Simulation summary

DFT-PBE run on MgRuAs2 (magnesium ruthenium arsenide) in R3m finished: formation energy from the elements = 0.1 eV/atom